Formula, Space group, Case, Functional, Result, experiment
monoclinic NiP₂, C2/c, -, r2SCANh, calculated lowest direct bandgap 1.19 eV; D_calc 4.57 g/cm^3, "optical gap 0.73 eV (298 K), density 4.576 g/cm³ (x-ray)"
HgCd3Se2I4, Pm, -, HSE06 hybrid DFT, net magnetic moment μ 0.00 μB per atom, -
Na₂CoF₆, P4₂/mnm, -, r2SCAN+U, average volume per atom 12.8 A^3/atom, -
Sr₂NiOsO₆, I4/m, -, r2SCAN meta-GGA, D_calc 7.16 g/cm^3; E_hull (compound itself excluded from the hull) -21 meV atom⁻¹; cohesion energy 5.42 eV/atom; density of states at the Fermi level 0.46 per eV per atom, -
Mn2TiO4, R3m, -, r2SCAN+U, E_form -2.52 eV/atom, "Mn2TiO4 (tetragonal, P4122): formation enthalpy -1750 kJ/mol, or -2.5911 eV/atom (298 K)"
MnScO₃, Cc, -, r2SCAN+U+rVV10, E_form -2.93 eV/atom, -
KGaH₂, Cmcm, -, HSE06 hybrid DFT, calculated lowest direct bandgap 1.80 eV, -
LiTh₂N₃, R-3m, -, r2SCAN meta-GGA, E_form -1.49 eV/atom, -
ScTaFe₂, Fm-3m, -, r2SCAN+rVV10, E_form 0.00 eV/atom, -
MnFe4Co2, R-3m, -, r2SCAN meta-GGA, average volume per atom 11.7 A^3/atom, -
Mg₄PdO₅, C2/m, -, DFT (PBE), net magnetic moment μ 0.00 μB per atom, -
Sr₂FeHfO₆, I-4c2, -, r2SCAN+U, D_calc 6.66 g/cm^3; E_hull (compound itself excluded from the hull) 17 meV atom⁻¹, -
Zn4Si2O7(OH)2·H2O, Imm2, -, DD-r2SCANH with spin-orbit coupling, excess of the smallest direct bandgap over the fundamental bandgap at the DD-r2SCANH level 0.25 eV, -
Na₂HfO₃, P6₃/mcm, -, DFT (PBE), calculated lowest direct bandgap 3.12 eV, -
SrPtGe₂Sb, I4mm, -, r2SCAN meta-GGA, D_calc 8.01 g/cm^3; E_hull (compound itself excluded from the hull) 54 meV atom⁻¹; cohesion energy 4.20 eV/atom; density of states at the Fermi level 0.23 per eV per atom, -
PbBi₂F₈, C2/m, -, r2SCAN+rVV10, average volume per atom 14.3 A^3/atom, -
Co₂NiGa₂, I4/mmm, -, r2SCAN meta-GGA, E_form -0.19 eV/atom, -
NaBe2(BO3)F2, R32, wavelength: 1064, "crystal optics for second-harmonic generation (r2SCAN's bands, shifted to HSE06's gap)", optical anisotropy Δn (1064 nm) 0.074; shortest phase-matching SHG output wavelength 168 nm, -
LiTaN₂, Pnma, -, HSE06 hybrid DFT, calculated E_gap 1.17 eV, -
MnCl3, C2/m, -, HSE06 hybrid DFT, calculated E_gap 2.25 eV, -
Ba₂BiInS₅, Cmc2₁, -, r2SCAN+rVV10, bulk modulus 46 GPa, -
Tl₃TaO₄, Imm2, -, DD-r2SCANH with spin-orbit coupling, calculated E_gap 4.23 eV, -
cubic SrF₂, Fm-3m, -, r2SCAN0, E_form -4.32 eV/atom, formation enthalpy -1216.3 kJ/mol (298 K)
LiTlSe₂, I-42d, -, HSE06 hybrid DFT, calculated E_gap 1.64 eV, -
Mn₉Be₅Si₁₃, I4mm, -, "PBEsol+DMFT at 600 K with a fixed double counting, paramagnetic", DMFT spectral gap in the paramagnetic state 0.0 eV; effective mass enhancement from dynamical mean-field theory 1.3; coefficient of the T-linear electronic heat capacity per formula unit in DMFT 26.0 mJ/(mol K²); largest unscreened (instantaneous) local moment along one axis within DMFT 1.74 Bohr magnetons; largest dynamically screened local magnetic moment along a single axis in the paramagnetic phase (DMFT) 0.2 Bohr magnetons, -
LiV₄NS₄, R-3m, -, DFT-LDA, net magnetic moment μ 0.00 μB per atom, -
LiNi₂FeO₄, P4/mmm, -, r2SCAN+U, largest local moment 3.96 Bohr magnetons; magnetization 0.00 T; energy of the lowest non-ferromagnetic order relative to the ferromagnetic state -156 meV per magnetic atom, -
TbTe, Pm-3m, -, DFT (PBE), D_calc 8.72 g/cm^3; density of states at the Fermi level 0.67 per eV per atom, -
VIr2, Pnma, compare: mixture, BEEF-vdW against the same mixture, BEEF-vdW energy relative to the mixture of competing phases 53 meV atom⁻¹, -
HgBrCl, P2₁/c, -, r2SCAN+rVV10, calculated lowest direct bandgap 2.66 eV, -
K₄Li₂HgS₄, C2/m, -, r2SCAN+rVV10, D_calc 2.88 g/cm^3; cohesion energy 3.04 eV/atom, -
Rb₂NaFe₂S₄, C2/m, -, r2SCAN meta-GGA, net magnetic moment μ 0.00 μB per atom, -